Simulation summary

Within r2SCAN, the S–vacancy complex (SO–VO) in monoclinic hafnium oxide [#14] (-2 charge state, on the oxygen site with 3 hafnium neighbors between 2.04 and 2.14 Å) is found to have a Bader charge on a single O atom at 2.8 Å from the defect centre of -1.39 e, a Bader charge on a single O atom at 3.1 Å from the defect centre of -1.30 e, a Bader charge on a single O atom at 3.2 Å from the defect centre of -1.29 e, a Bader charge on a single O atom at 3.3 Å from the defect centre of -1.38 e, a Bader charge on a single Hf atom at 3.6 Å from the defect centre of 2.14 e and a mean Bader charge per atom for 2 O atoms lying 3.8 Å from the defect center of -1.31 e.

Within rev-vdW-DF2, the Nb_W+O_Se complex, two substituents on neighbouring sites, in isolated free-standing monolayer 2H-WSe2 (remark: a carrier spreads over the cell; a lower bound, as the guest's own compounds aren't counted; not checked against measurements) is found to have a ΔEf(q = 0) at the W-rich limit, with μ_Nb set by Nb(bcc) and μ_O by O2(g) of -3.54 eV and a ΔEf(q = 0) at the Se-rich limit, with μ_Nb set by Nb(bcc) and μ_O by O2(g) of -4.28 eV.

Within PBEsol on HSE06 geometries, Sb replacing La (SbLa) in A-lanthanum oxide (charge +1, spin 1/2, about C3v symmetry, nucleus: Sb with 4 O at 1.99 Å, part of the defect and with the most spin) (remark: this charge is never the stable one; the isotropic part lacks core polarization; in a test radical the isotropic part was over 25% off the all-electron value) is found to have a ¹²¹Sb Fermi contact hyperfine constant of 7313 MHz and an anisotropic HFCC A_dip(¹²¹Sb) (with A∥ = A_iso + 2A_dip) of 147 MHz.

the reaction H2* → 2 H* on Si-terminated C54-TiSi2(111) precovered with 17.6 H per nm² (1.36 nm² of surface per periodic cell) was studied in harmonic transition-state theory on rev-vdW-DF2 (remark: this method missed its lab check on clean surfaces' barriers; the layer has a lower arrangement that the search missed; the barrier may be too high, as the path starts above the reactants' lowest state; the surface itself rearranges; the layer rearranges into a higher form than its reference, and a lower one may exist; the search may have missed a lower arrangement of the layer; may include a further rebuilding of the surface; DFT didn't follow the whole path), where its log10 of the probability of reaction per impinging gas molecule at 300 °C, provided the layer does not block it equals -5.3.

Within HSE06, defect complex of N_O and H near the interface of amorphous Al2O3 on amorphous InGaZnO4 (distance from interface 1 into the amorphous InGaZnO4: 6.5 Å) (remark: one site in one model; the passivant doesn't stay bonded at the defect) is found to have a total spin moment in charge state 0 of 0.00 Bohr magnetons.

antipolar orthorhombic (Pbca) HfO2 with Sr on 6.25% of the cation sites and W on 6.25% of the cation sites (stress-free, one quasi-random Hf28Sr2W2O64 cell) was studied in r2SCAN+rVV10 (remark: not checked against measurements), where its relative energy with respect to the ferroelectric Pca2_1 phase equals -17.7 meV per formula unit.

an extra Mg atom in amorphous SnO2 (charge +2, mean over cells) was studied in PBEsol on r2SCAN geometries (remark: not checked against measurements; a learned potential made the glass), where its Em for migration 10 Å away from the lowest-energy site equals 2.73 eV.

Within harmonic transition-state theory on optB88-vdW//rev-vdW-DF2, acac dissociation from adsorbed Al(C2H5)2(acac) on Al-terminated NiAl(100) (acac: acetylacetonate) (remark: the same calculation in rev-vdW-DF2 missed its lab check on barriers; only an estimate, as no saddle converged) is found to have a log10(kf/s⁻¹) at 200 °C of 3.0, a log10(kf/s⁻¹) at 300 °C of 5.0, a log10(kf/s⁻¹) at 400 °C of 6.4, a lg(k_rev/s⁻¹) at 300 °C, site-normalised, unit coverages of 5.7 and a log10 of the reactive sticking coefficient at 300 °C of 0.0.

The nearest metal to an H on metal at an O vacancy holding one H (charge -1; with two electrons trapped on metals) in amorphous In-Ga-Zn oxide (In:Ga:Zn = 4:1:1) was studied in LAK ΔSCF on r2SCAN geometries (remark: not checked against measurements; a learned potential made the glass; most sites may ionize in a larger cell; some sites aren't minima in HSE06; some sites include a lasting rearrangement of the glass; most sites are probably less stable than at charge +1), where its site-to-site variation (1σ) in the In 3d core-level shift across the 13 sites where the atom in question is In equals 0.17 eV.

Within RPBE on r2SCAN geometries, vacancy-mediated migration of Ti in niobium disilicide [#180] (substitutional on the Nb site, paired with V_Nb) (remark: not checked against measurements) is found to have a solute–vacancy binding enthalpy at 0 K (positive when the pair is bound) of 0.03 eV.

BP:Te (F-43m, [Te] = 1.3×10²¹ cm⁻³, 3.12% of the P sublattice) (neutral dopants on a regular lattice, r2SCAN cell of the dopant-free crystal, SOC off) was studied in HSE06 on r2SCAN geometries (remark: not checked against measurements), where its Fermi energy measured from the bottom of the conduction band equals 0.307 eV.

the aqueous cleavage of the Si-Si bond of Si(OH)F-Si on an edge of a ten-atom cage cut from silicon and capped with H, as on a (100) face (a cluster model of silicon) by acid hydrolysis with H3O⁺ (associative pathway, 3 additional explicit waters, etchant concentration 1 mol/L) was studied in ωB97M-V/SMD//B3LYP-D4 (remark: this method missed its lab check; in ωB97M-V/SMD it lies below a neighboring minimum, so is no barrier from that side; probably too high, as the hydronium must stay beside the bond), where its Gibbs free energy change from the isolated reactants to the second transition state (hydrogen transfer) at 25 °C equals 93.8 kJ/mol and its relative Gibbs energy of TS4 (2 H transfers, 25 °C, separated reactants taken as zero) equals 108.7 kJ/mol.

gaseous InH3(NHMe2) (name: (dimethylamine)trihydridoindium) was studied in G0W0@ωB97X-D3(BJ)//ωB97X-D3(BJ), where its EB of occupied level 1 (numbered from the HOMO, degenerate levels grouped) equals 9.7 eV.

The Ga–Sc complex (GaZr–ScZr) in monoclinic zirconia (charge -1, spin 1/2, about C1 symmetry, nucleus: Zr with 7 O at 2.05 to 2.28 Å, 2.28 Å from the atom with the most spin) was studied in r2SCAN on HSE06 geometries (remark: this charge is never the stable one; the isotropic part is numerically unsure by about 3 MHz; the isotropic part lacks core polarization; in a test radical the isotropic part was over 25% off the all-electron value), where its a_iso(⁹¹Zr) equals 9.88 MHz.

An In atom (bonded to 6 O; 3.58 Å from the defect) at interstitial H (charge +1; as a hydroxyl; nearest metals Ga at 2.3 Å, In at 2.7 Å, In at 2.7 Å, In at 2.9 Å and In at 2.9 Å) in amorphous In-Ga-Zn oxide (In:Ga:Zn = 3:1:2) was studied in HSE06 on r2SCAN geometries (remark: such values missed their lab check, which had only other elements; a learned potential made the glass; includes a lasting rearrangement of the glass), where its C_Q(¹¹⁵In) equals -121 MHz.

A Cl atom (bonded to Hf, and to Si of the surface; one of 2 alike) of intact adsorbed HfCl4 on bare Si0.5Ge0.5(100), with buckled dimers (p(2×2)) (coverage 0.82 per nm²) was studied in r2SCAN ΔSCF on r2SCAN+rVV10 geometries (remark: not checked against measurements; one random arrangement of the alloy), where its ΔBE(Cl 2p3/2) vs. Cl bonded to Hf in HfCl4(g) equals -1.39 eV, its Cl 2p3/2 BE shift, initial-state part (reference: Cl bonded to Hf in gas-phase HfCl4) equals 0.83 eV and its screening contribution to the Cl 2p3/2 binding energy shift with respect to Cl bound to Hf in gaseous HfCl4 equals -2.22 eV.

Within HISS, nitrogen vacancy near the interface of (0001)-oriented Al0.25Ga0.75N with Al2O3 (interface 2: N-polar Al0.25Ga0.75N(000-1) against Al2O3, site 6.1 Å into Al0.25Ga0.75N with 4 Ga neighbours) (remark: one site in one model; a metastable level in HSE06; not converged with the cell's size; the same calculation in HSE06 missed its lab check) is found to have a +3/+2 trap level above the Al0.25Ga0.75N valence band edge of 1.42 eV.

Within r2SCAN, an O atom (bonded to 1 Ga and 2 Zn; to 1 Ga and 3 Zn without the defect; 2.84 Å from the defect) at interstitial H (charge +1; as a hydroxyl; nearest metals Zn at 2.3 Å, Zn at 2.6 Å, In at 2.7 Å, Ga at 2.7 Å and Zn at 2.7 Å) in amorphous phase of InGaZnO4 (270 K/ps quench) (remark: such values missed their lab check; a learned potential made the glass) is found to have a ¹⁷O quadrupolar coupling constant C_Q of -4.37 MHz and an electric field gradient asymmetry parameter of 0.46.

The band of the rock of NH2 bonded to Hf and Si (mixed with the twist of NH2 bonded to Hf and Si; one mode per cell) at the reacting site after the step N-H* + HfCl4 → N-HfCl3* + HCl on β-Si3N4(0001) with 6.0 NH2 and 6.0 NH per nm² (1.5 nm² cell) was studied in r2SCAN+rVV10 (remark: such values missed their lab check in r2SCAN+rVV10; the product may have lower forms), where its vibrational frequency in the harmonic approximation equals 852 cm⁻¹.

P replacing N (PN) in aluminum nitride (charge +4, atom: N with 1 P at 1.76 Å and 3 Al at 1.87 to 1.98 Å, 1.8 Å from the defect) was studied in HSE06 ΔSCF on r2SCAN geometries (remark: such values missed their lab check; metastable, as the same atoms form a lower defect; an unsure alignment), where its change in nitrogen 1s binding energy from its perfect-crystal value equals 3.19 eV.

Ta on Hf's site in HfZrO4 [Pc] (polar orthorhombic phase, Hf and Zr in alternate (001) planes, charge -2, spin 1/2, about C1 symmetry, nucleus: O with 2 Hf at 2.13 to 2.26 Å and 2 Zr at 2.15 to 2.25 Å, 3.7 Å from the atom with the most spin) was studied in HSE06 (remark: this charge is never the stable one), where its p-orbital spin population in the atom's PAW sphere equals 0.005 electrons.

Within PBEsol, the band of the skeletal bend at W bonded to five F and O (mixed with the torsion of OH bonded to Si; one mode per cell) at the reacting site after the step O-SiMe3* + WF6 → O-WF5* + SiMe3F (earlier: SiMe3(NMe2) binds at O-H and loses NMe2 as HNMe2) on hydroxylated α-cristobalite SiO2(101) (single silanols, 4.9 OH/nm²) (cell covering 1.6 square nanometres) (remark: such values missed their lab check in r2SCAN+rVV10; the product may have lower forms; less sure, as it couples to atoms that were held) is found to have a vibrational frequency in the harmonic approximation of 301 cm⁻¹.

Within r2SCAN, Si GB diffusion in fcc Rh (along the Σ3(112)[1-10] STGB) (remark: this method missed its lab check) is found to have a segregation energy relative to the most stable site in bulk Rh (negative = favourable) of -0.41 eV.

An O atom (bonded to 1 Ga and 2 Zn; to 1 Ga and 3 Zn without the defect; 3.26 Å from the defect) at an O vacancy holding two H (charge 0; as two H on metals; the missing O was bonded to 2 Ga and 1 Zn; nearest metals Ga at 1.8 Å, Zn at 2.0 Å, Ga at 2.8 Å, Zn at 3.2 Å and Zn at 3.3 Å) in amorphous Ga-Zn-O with Ga:Zn = 1:5 was studied in LAK on r2SCAN geometries (remark: such values missed their lab check; a learned potential made the glass; includes a lasting rearrangement of the glass), where its ¹⁷O quadrupolar coupling constant C_Q equals 2.70 MHz.